GGA-PBE run on HoB2 (space group P6/mmm, hexagonal), -2% isotropic strain within the (0001) plane finished: ⟨vF⟩ = 2.542 10⁵ m/s, maximum site-projected spin moment = 3.767 μB, strain energy per atom = 11.18 meV per atom, direction-averaged in-plane stress σip (positive for tension) = -7.602 GPa
GGA-PBEsol run on SnIn (space group P63/mmc, hexagonal), +1% isotropic strain within the (11-20) plane (remark: doubtful) finished: ⟨vF⟩ = 10.96 10⁵ m/s